First-principles data

With DFT (PBEsol), we obtain for Sc3GaAl2N6 (space group P-3m1) (remark: without LO-TO splitting) a top optical phonon of 737 cm⁻¹. Calculations on BaSrCa2Zn (space group P4/mmm) with HSE12 yield a density of states within about 0.2 eV of the Fermi level of 1.012 states/eV per atom.